PF3 (No. 198) by the Bethe-Salpeter equation for an X-ray absorption spectrum (on r²SCAN's bands) -> BSE absorption cross-section at the first P K-edge peak 1.26 Mb
ScMg2AlB8 (No. 191) by r2SCAN -> net magnetic moment μ 0.0 μB/atom
CdGeAs2 (No. 33) by r²SCAN+rVV10 -> enthalpy of formation -0.1 eV per atom; vs expt.: CdGeAs2 (I-42d): formation enthalpy -64.8 kJ/mol, or -0.168 eV/atom
LaMg3Sb5Se6S6 (No. 8) by r²SCANh -> calculated Eg^SOC 2.16 eV, crystal density 4.27 g/cm^3, energy above the lowest-energy combination of other phases 45 meV/atom
AcGaO3 (Pm-3m) by r2SCAN -> net magnetic moment μ 0.0 μB/atom
Mn2Be6SnAs6 (P-31m) by r2SCAN -> maximum local magnetic moment 4.40 Bohr magnetons, μ_0M_s 0.00 T, E(lowest non-FM order) − E(FM) -33 meV per magnetic atom
MgSc2S4 thiospinel(311) by r²SCAN+rVV10 -> E_surf 0.9 J/m²
GaGe6Sb (I-42m) by r2SCAN -> net magnetic moment μ 0.0 μB/atom